DFT results

When the (1 1 0) surface of tetragonal ordered Mg0.5Zn0.5O (P4/mmm, no. 123) (8.6 Å film) is calculated with vdW-DF-C09, the electron affinity is 3.2 eV. When rhombohedral potassium titanium selenide (KTiSe2) (R3m, no. 160) is calculated with PBEsol, the density of states within about 0.2 eV of the Fermi level is 0.504 states/eV per atom, the mean Fermi velocity is 2.211 10⁵ m/s, the spin polarisation near the Fermi level is 34.37 % and the largest spin moment on one atom is 0.648 μB.